Q: What does r2SCAN give for the (02-21) surface plane of trigonal Ti3MoAl2 (P-3m1)?
A: The work function is 3.8 eV.

Q: What does RPBE give for the (100) surface plane of tetragonal Fe8Co (I4/mmm) (slab: large)?
A: The adsorption energy of atomic oxygen at the GGA-RPBE level is -0.714 eV.

Task: estimate the r2SCAN result for Be at an interstitial site in orthorhombic Mn2FeGe3 (Cmmm) (remark: with one Mn atom pushed out of its site, with the framework broken).
Answer: single-atom beryllium binding energy in the host -0.65 eV

Q: What does a search for surface states (r²SCAN+rVV10) give for Zn4Te3Se (P-43m)?
A: The calculated extension of empty surface states into the gap from the conduction band edge is 0.00 eV, the calculated in-gap extent of occupied surface states above the bulk VBM is 0.00 eV and the calculated combined extension of occupied and unoccupied surface states into the gap is 0.00 eV.